DFT results

1. tetragonal VIr: optB88-vdW (remark: without LO-TO splitting) ω_max(Γ) 235 cm^-1